DFT results

Task: estimate the PBEsol + harmonic transition-state theory on rescaled r2SCAN geometries and vibrations result for chlorine hopping between interstitial positions in molybdenum mononitride (space group #62) (Cl on the N site with that atom kicked out in the ground state, along the fastest diffusion direction, [010], HCl and H2 at 1 bar each, assuming a dilute solution and no compound formation) (remark: not checked against measurements; the defect's cell may have distorted, which slightly raises its energy; the small cell strains the interstitial, raising its energy; the small cell strains the saddle, raising its energy; an unconverged hop may be higher; a lower path may have been missed).
Answer: log10 permeability in atoms/(m·s) at 100 °C -145.3, log10 permeability in atoms/(m·s) at 400 °C -73.1 and log10 permeability in atoms/(m·s) at 800 °C -39.5

Task: estimate the r2SCAN + harmonic transition-state theory result for phosphorus hopping between interstitial positions in tantalum(III) nitride (space group #187) (P replacing N at rest, the N atom expelled, fastest in-plane direction of (001), under 1 bar of P2 gas, ideal dilute solution, no compound phase) (remark: not checked against measurements; the small cell strains the interstitial, raising its energy; the small cell strains the saddle, raising its energy; a lower path may have been missed).
Answer: log10 permeability in atoms/(m·s) at 100 °C -120.1, log10 permeability in atoms/(m·s) at 400 °C -58.6 and log10 permeability in atoms/(m·s) at 800 °C -30.2

Task: estimate the r2SCAN+rVV10 + harmonic transition-state theory on rescaled r2SCAN geometries and vibrations result for argon hopping between interstitial positions in elemental ruthenium (space group #194) (fastest in-plane direction within (001), 1 bar Ar, dilute limit, no compound formation) (remark: not checked against measurements; the small cell strains the interstitial, raising its energy; the small cell strains the saddle, raising its energy).
Answer: log10 permeability in atoms/(m·s) at 100 °C -187.7, log10 permeability in atoms/(m·s) at 400 °C -97.3 and log10 permeability in atoms/(m·s) at 800 °C -55.3

Task: estimate the r2SCAN+rVV10 + harmonic transition-state theory on rescaled r2SCAN geometries and vibrations result for fluorine hopping between interstitial positions in titanium(IV) carbide (space group #225) (ground state F on a C site with the C atom pushed out, 1 bar each of HF and H2, dilute limit, no compound formation) (remark: not checked against measurements; one saddle of the network is mostly a move of host atoms, with an assumed prefactor; a lower path may have been missed).
Answer: log10 permeability in atoms/(m·s) at 100 °C -70.9, log10 permeability in atoms/(m·s) at 400 °C -31.3 and log10 permeability in atoms/(m·s) at 800 °C -12.5

Task: estimate the r2SCAN+rVV10 + harmonic transition-state theory on rescaled r2SCAN geometries and vibrations result for fluorine hopping between interstitial positions in hafnium(IV) carbide (space group #225) (lowest-energy state has F occupying a C site with that C displaced, F2 partial pressure 1 bar, assuming dilute solution and no compound) (remark: not checked against measurements; reaching this path from the most stable site may cost more).
Answer: log10 permeability in atoms/(m·s) at 100 °C -20.8, log10 permeability in atoms/(m·s) at 400 °C -3.4 and log10 permeability in atoms/(m·s) at 800 °C 4.7

Q: What does RPBE + harmonic transition-state theory on rescaled r2SCAN geometries and vibrations give for hydrogen hopping between interstitial positions in niobium disilicide (space group #180) (tunneling neglected, along the fastest direction [001], p(H2) = 1 bar, assuming a dilute solution and no compound formation) (remark: not checked against measurements)?
A: The log10 permeability in atoms/(m·s) at 100 °C is 0.7, the log10 permeability in atoms/(m·s) at 400 °C is 9.0 and the log10 permeability in atoms/(m·s) at 800 °C is 13.0.

Q: What does RPBE + harmonic transition-state theory on rescaled r2SCAN geometries and vibrations give for argon hopping between interstitial positions in Ru2Al3 (space group #139) (fastest in-plane direction within (001), 1 bar Ar, dilute limit, no compound formation) (remark: not checked against measurements; the small cell strains the interstitial, raising its energy; the small cell strains the saddle, raising its energy; a lower path may have been missed)?
A: The log10 permeability in atoms/(m·s) at 100 °C is -141.1, the log10 permeability in atoms/(m·s) at 400 °C is -71.6 and the log10 permeability in atoms/(m·s) at 800 °C is -39.4.

Q: What does RPBE + harmonic transition-state theory on rescaled r2SCAN geometries and vibrations give for fluorine hopping between interstitial positions in vanadium metal (space group #229) (HF and H2 partial pressures of 1 bar each, dilute-solution approximation, compound formation neglected) (remark: not checked against measurements; run without spin, though r2SCAN would give the crystal moments)?
A: The log10 permeability in atoms/(m·s) at 100 °C is -4.1, the log10 permeability in atoms/(m·s) at 400 °C is 5.6 and the log10 permeability in atoms/(m·s) at 800 °C is 10.1.

Task: estimate the RPBE + harmonic transition-state theory on rescaled r2SCAN geometries and vibrations result for carbon hopping between interstitial positions in vanadium disilicide (space group #180) (along the fastest axis, parallel to the (001) plane, CH4 and H2 partial pressures of 1 bar each, dilute-solution approximation, compound formation neglected) (remark: not checked against measurements; reaching this path from the most stable site may cost more).
Answer: log10 permeability in atoms/(m·s) at 100 °C -36.2, log10 permeability in atoms/(m·s) at 400 °C -7.9 and log10 permeability in atoms/(m·s) at 800 °C 5.5

Task: estimate the r2SCAN + harmonic transition-state theory result for phosphorus hopping between interstitial positions in trinickel silicide (space group #221) (kick-out path with P replacing Ni, in 1 bar P2, treated as a dilute solid solution with no compound precipitation) (remark: not checked against measurements; the small cell strains the interstitial, raising its energy; the small cell strains the saddle, raising its energy; one saddle of the network is mostly a move of host atoms, with an assumed prefactor; one hop wasn't confirmed by a DFT saddle, so a barrier may be higher).
Answer: log10 permeability in atoms/(m·s) at 100 °C -17.3, log10 permeability in atoms/(m·s) at 400 °C -1.8 and log10 permeability in atoms/(m·s) at 800 °C 5.5

Task: estimate the RPBE + harmonic transition-state theory on rescaled r2SCAN geometries and vibrations result for carbon hopping between interstitial positions in TiAlN2 (space group #141) (stable site: C in place of N, N pushed out, fastest path inside the (001) plane, 1 bar partial pressure of both CH4 and H2, dilute, no compound forming) (remark: not checked against measurements).
Answer: log10 permeability in atoms/(m·s) at 100 °C -71.3, log10 permeability in atoms/(m·s) at 400 °C -27.3 and log10 permeability in atoms/(m·s) at 800 °C -6.7

Q: What does r2SCAN+rVV10 + harmonic transition-state theory on rescaled r2SCAN geometries and vibrations give for nitrogen hopping between interstitial positions in tungsten silicide (space group #139) (along the fastest axis, parallel to the (001) plane, NH3 and H2 partial pressures of 1 bar each, dilute-solution approximation, compound formation neglected) (remark: not checked against measurements)?
A: The log10 permeability in atoms/(m·s) at 100 °C is -40.3, the log10 permeability in atoms/(m·s) at 400 °C is -11.8 and the log10 permeability in atoms/(m·s) at 800 °C is 1.5.

Q: What does r2SCAN+rVV10 + harmonic transition-state theory on rescaled r2SCAN geometries and vibrations give for fluorine hopping between interstitial positions in ruthenium oxide (space group #136) (HF/H2 atmosphere with 1 bar of each gas, along the fastest direction [001], extrapolated from the dilute regime assuming no compound forms) (remark: not checked against measurements; run without spin, though r2SCAN would give the crystal moments; one saddle of the network is mostly a move of host atoms, with an assumed prefactor; an unconverged hop may be higher; a lower path may have been missed)?
A: The log10 permeability in atoms/(m·s) at 100 °C is -43.0, the log10 permeability in atoms/(m·s) at 400 °C is -16.0 and the log10 permeability in atoms/(m·s) at 800 °C is -3.5.

Task: estimate the r2SCAN + harmonic transition-state theory result for sulfur hopping between interstitial positions in titanium monosilicide (space group #62) (H2S/H2 atmosphere with 1 bar of each gas, along the fastest direction [010], extrapolated from the dilute regime assuming no compound forms) (remark: not checked against measurements).
Answer: log10 permeability in atoms/(m·s) at 100 °C -44.0, log10 permeability in atoms/(m·s) at 400 °C -15.7 and log10 permeability in atoms/(m·s) at 800 °C -2.5

Task: estimate the PBEsol + harmonic transition-state theory on rescaled r2SCAN geometries and vibrations result for oxygen hopping between interstitial positions in molybdenum hemicarbide (space group #60) (H2O/H2 atmosphere with 1 bar of each gas, along the fastest direction [001], extrapolated from the dilute regime assuming no compound forms) (remark: not checked against measurements; the lowest interstitial has a host atom off its site, which may take a high barrier to reach; in the undisturbed crystal it would dissolve less, bind to vacancies more strongly and perhaps move faster; reaching this path from the most stable site may cost more).
Answer: log10 permeability in atoms/(m·s) at 100 °C -20.1, log10 permeability in atoms/(m·s) at 400 °C -2.3 and log10 permeability in atoms/(m·s) at 800 °C 6.1

Q: What does r2SCAN + harmonic transition-state theory give for sulfur hopping between interstitial positions in Ni2Al3 (space group #164) (stable site: S in place of Ni, Ni pushed out, fastest path inside the (001) plane, 1 bar partial pressure of both H2S and H2, dilute, no compound forming) (remark: not checked against measurements; the lowest interstitial has a host atom off its site, which may take a high barrier to reach; in the undisturbed crystal it would dissolve less, bind to vacancies more strongly and perhaps move faster; one saddle of the network is mostly a move of host atoms, with an assumed prefactor; reaching this path from the most stable site may cost more)?
A: The log10 permeability in atoms/(m·s) at 100 °C is -11.2, the log10 permeability in atoms/(m·s) at 400 °C is 2.7 and the log10 permeability in atoms/(m·s) at 800 °C is 9.3.

Q: What does r2SCAN + harmonic transition-state theory give for sulfur hopping between interstitial positions in platinum dialuminide (space group #225) (lowest-energy state has S occupying a Pt site with that Pt displaced, S2 partial pressure 1 bar, assuming dilute solution and no compound) (remark: not checked against measurements; the lowest interstitial has a host atom off its site, which may take a high barrier to reach; in the undisturbed crystal it would dissolve less, bind to vacancies much more strongly and perhaps move faster; beyond the dilute limit, so only a formal value)?
A: The log10 permeability in atoms/(m·s) at 100 °C is -2.9, the log10 permeability in atoms/(m·s) at 400 °C is 6.3 and the log10 permeability in atoms/(m·s) at 800 °C is 10.6.

Task: estimate the r2SCAN + harmonic transition-state theory result for He migration by the interstitial mechanism in Pd2Si (space group P-62m) (in the fastest direction, within the (001) plane, under 1 bar of He, as if the solution stayed dilute and no compound formed) (remark: not checked against measurements).
Answer: log10 permeability in atoms/(m·s) at 100 °C -38.7, log10 permeability in atoms/(m·s) at 400 °C -14.3 and log10 permeability in atoms/(m·s) at 800 °C -3.0

Q: What does r2SCAN+rVV10 + harmonic transition-state theory on rescaled r2SCAN geometries and vibrations give for nitrogen hopping between interstitial positions in titanium diboride (space group #191) (NH3/H2 atmosphere with 1 bar of each gas, along the fastest direction [001], extrapolated from the dilute regime assuming no compound forms) (remark: not checked against measurements; one hop wasn't confirmed by a DFT saddle, so a barrier may be higher; reaching this path from the most stable site may cost more)?
A: The log10 permeability in atoms/(m·s) at 100 °C is -52.8, the log10 permeability in atoms/(m·s) at 400 °C is -18.8 and the log10 permeability in atoms/(m·s) at 800 °C is -2.9.

Task: estimate the r2SCAN + harmonic transition-state theory result for phosphorus hopping between interstitial positions in OsAl (space group #221) (at 1 bar P2, assuming a dilute solution and no compound formation) (remark: not checked against measurements).
Answer: log10 permeability in atoms/(m·s) at 100 °C -27.2, log10 permeability in atoms/(m·s) at 400 °C -7.2 and log10 permeability in atoms/(m·s) at 800 °C 2.2

Q: What does PBEsol + harmonic transition-state theory on rescaled r2SCAN geometries and vibrations give for carbon hopping between interstitial positions in RuTi (space group #221) (CH4 and H2 partial pressures of 1 bar each, dilute-solution approximation, compound formation neglected) (remark: not checked against measurements)?
A: The log10 permeability in atoms/(m·s) at 100 °C is -28.2, the log10 permeability in atoms/(m·s) at 400 °C is -3.2 and the log10 permeability in atoms/(m·s) at 800 °C is 8.6.

Task: estimate the r2SCAN+rVV10 + harmonic transition-state theory on rescaled r2SCAN geometries and vibrations result for B migration by the interstitial mechanism in VC (space group Fm-3m) (under 1 bar each of B2H6 and H2, as if the solution stayed dilute and no compound formed) (remark: not checked against measurements; run without spin, though r2SCAN would give the crystal moments).
Answer: log10 permeability in atoms/(m·s) at 100 °C -25.6, log10 permeability in atoms/(m·s) at 400 °C -1.8 and log10 permeability in atoms/(m·s) at 800 °C 9.3

Q: What does PBEsol + harmonic transition-state theory on rescaled r2SCAN geometries and vibrations give for sulfur hopping between interstitial positions in trinickel aluminide (space group #221) (at 1 bar S2, assuming a dilute solution and no compound formation) (remark: not checked against measurements; run without spin, though r2SCAN would give the crystal moments)?
A: The log10 permeability in atoms/(m·s) at 100 °C is -8.3, the log10 permeability in atoms/(m·s) at 400 °C is 3.3 and the log10 permeability in atoms/(m·s) at 800 °C is 8.8.

Task: estimate the r2SCAN+rVV10 + harmonic transition-state theory on rescaled r2SCAN geometries and vibrations result for boron hopping between interstitial positions in Nb4N3 (space group #139) (kick-out of N by B, fastest direction within the (001) plane, 1 bar each of B2H6 and H2, dilute limit, no compound formation) (remark: not checked against measurements; a lower path may have been missed; beyond the dilute limit, so only a formal value).
Answer: log10 permeability in atoms/(m·s) at 100 °C -20.4, log10 permeability in atoms/(m·s) at 400 °C 1.1 and log10 permeability in atoms/(m·s) at 800 °C 11.3

Task: estimate the r2SCAN + harmonic transition-state theory result for boron hopping between interstitial positions in moly disilicide (space group #139) (B2H6/H2 atmosphere with 1 bar of each gas, along the fastest direction [001], extrapolated from the dilute regime assuming no compound forms) (remark: not checked against measurements).
Answer: log10 permeability in atoms/(m·s) at 100 °C -32.0, log10 permeability in atoms/(m·s) at 400 °C -5.3 and log10 permeability in atoms/(m·s) at 800 °C 7.2

Task: estimate the r2SCAN+rVV10 + harmonic transition-state theory on rescaled r2SCAN geometries and vibrations result for carbon hopping between interstitial positions in Ti2AlN (space group #194) (stable site: C in place of N, N pushed out, fastest path inside the (001) plane, 1 bar partial pressure of both CH4 and H2, dilute, no compound forming) (remark: not checked against measurements; the lowest interstitial has a host atom off its site, which may take a high barrier to reach; in the undisturbed crystal it would dissolve less, bind to vacancies more strongly and perhaps move faster; reaching this path from the most stable site may cost more; beyond the dilute limit, so only a formal value).
Answer: log10 permeability in atoms/(m·s) at 800 °C 13.6

Q: What does RPBE + harmonic transition-state theory on rescaled r2SCAN geometries and vibrations give for phosphorus hopping between interstitial positions in aluminium (space group #225) (PH3 and H2 partial pressures of 1 bar each, dilute-solution approximation, compound formation neglected) (remark: not checked against measurements; the barrier differs much at the rougher settings that chose the path)?
A: The log10 permeability in atoms/(m·s) at 100 °C is -10.1, the log10 permeability in atoms/(m·s) at 400 °C is 4.5 and the log10 permeability in atoms/(m·s) at 800 °C is 11.5.

Q: What does r2SCAN + harmonic transition-state theory give for chlorine hopping between interstitial positions in trimolybdenum silicide (space group #223) (at 1 bar Cl2, assuming a dilute solution and no compound formation) (remark: not checked against measurements; one hop wasn't confirmed by a DFT saddle, so a barrier may be higher)?
A: The log10 permeability in atoms/(m·s) at 100 °C is -90.1, the log10 permeability in atoms/(m·s) at 400 °C is -42.2 and the log10 permeability in atoms/(m·s) at 800 °C is -20.0.

Q: What does r2SCAN + harmonic transition-state theory give for chlorine hopping between interstitial positions in pentatitanium trisilicide (space group #193) (HCl/H2 atmosphere with 1 bar of each gas, along the fastest direction [001], extrapolated from the dilute regime assuming no compound forms) (remark: not checked against measurements; one saddle of the network is mostly a move of host atoms, with an assumed prefactor; beyond the dilute limit, so only a formal value)?
A: The log10 permeability in atoms/(m·s) at 100 °C is -13.6 and the log10 permeability in atoms/(m·s) at 400 °C is -0.3.

Q: What does r2SCAN+rVV10 + harmonic transition-state theory on rescaled r2SCAN geometries and vibrations give for chlorine hopping between interstitial positions in vanadium(III) nitride (space group #187) (Cl on the N site with that atom kicked out in the ground state, along the fastest diffusion direction, [001], HCl and H2 at 1 bar each, assuming a dilute solution and no compound formation) (remark: not checked against measurements; the lowest interstitial has a host atom off its site, which may take a high barrier to reach; in the undisturbed crystal it would dissolve less, bind to vacancies much more strongly and perhaps move faster; the small cell strains the interstitial, raising its energy; the small cell strains the saddle, raising its energy; one saddle of the network is mostly a move of host atoms, with an assumed prefactor; a lower path may have been missed)?
A: The log10 permeability in atoms/(m·s) at 100 °C is -181.8, the log10 permeability in atoms/(m·s) at 400 °C is -93.1 and the log10 permeability in atoms/(m·s) at 800 °C is -51.8.

Q: What does r2SCAN+rVV10 + harmonic transition-state theory on rescaled r2SCAN geometries and vibrations give for Ar migration by the interstitial mechanism in RhSi (space group Pnma) (at rest Ar takes a site of Si and pushes that atom out, in the fastest direction, along [010], under 1 bar of Ar, as if the solution stayed dilute and no compound formed) (remark: not checked against measurements; the small cell strains the interstitial, raising its energy; the small cell strains the saddle, raising its energy; one saddle of the network is mostly a move of host atoms, with an assumed prefactor; a lower path may have been missed)?
A: The log10 permeability in atoms/(m·s) at 100 °C is -130.0, the log10 permeability in atoms/(m·s) at 400 °C is -65.4 and the log10 permeability in atoms/(m·s) at 800 °C is -35.4.

Task: estimate the r2SCAN + harmonic transition-state theory result for S migration by the interstitial mechanism in ZrN (space group Fm-3m) (at rest S takes a site of N and pushes that atom out, under 1 bar of S2, as if the solution stayed dilute and no compound formed) (remark: not checked against measurements; the lowest interstitial has a host atom off its site, which may take a high barrier to reach; in the undisturbed crystal it would dissolve less, bind to vacancies much more strongly and perhaps move faster; the small cell strains the interstitial, raising its energy; the small cell strains the saddle, raising its energy; a lower path may have been missed).
Answer: log10 permeability in atoms/(m·s) at 100 °C -89.1, log10 permeability in atoms/(m·s) at 400 °C -41.7 and log10 permeability in atoms/(m·s) at 800 °C -19.6